| crystal | functional | remark | tunneling current density at breakdown (log10) [A/cm²] |
|---|---|---|---|
| AlGaAs2 (1 µm, 1e15 cm⁻³ doping) | band-to-band tunnelling in the simulated diode, from HSE06-matched PBE bands | an upper limit | -20 |